Simulation summary

Mg₂O₆TiZr in P2₁/c by MACE-MPA-0 (machine-learned potential) => ΔEf -3.07 eV per atom
CoF₂O₆S₂ in P3̄ by r2SCAN+rVV10 => ΔEf -1.62 eV per atom
V2GaC in P63/mmc by r2SCAN+SOC (remark: doubtful: it includes the strain energy of another functional's geometry) => ΔEf -0.62 eV per atom
MoPtTi₃ in Cmcm by TM (remark: doubtful: it includes the strain energy of another functional's geometry) => ΔEf -0.51 eV per atom
ordered Cs₀.₅Li₀.₅Cl in P4/nmm by MS2 (remark: doubtful: it includes the strain energy of another functional's geometry) => ΔEf -2.05 eV per atom
As₂CsRu₂ in I4/mmm by r2SCAN+D3(BJ)-ATM => ΔEf -0.49 eV per atom
CKN in Pmmn by HSE06 => ΔEf -0.30 eV per atom [lab value: CKN (Fm-3m): formation enthalpy -113 kJ/mol (298 K)]
Hf₂Se₄Te₂Ti in Cm, atomically thin sheet, number of layers: 1 by HSE06+D3(BJ) (remark: doubtful: it includes the strain energy of another functional's geometry) => ΔEf -1.08 eV per atom